Calculated properties

- Co1 Sb1 Sn1 [F-43m, cubic]: r²SCAN N(E<sub>F</sub>) with SOC 0.50 per eV per atom
- RhPtIn2 [P4/mmm]: r²SCAN N(E<sub>F</sub>) with SOC 0.34 per eV per atom
- Ca1 Ir1 Sr1 Zn1 [R3m, rhombohedral]: r²SCAN+rVV10 N(E<sub>F</sub>) with SOC 0.79 per eV per atom
- Ni5Sn [Cmmm]: r²SCAN N(E<sub>F</sub>) with SOC 0.95 per eV per atom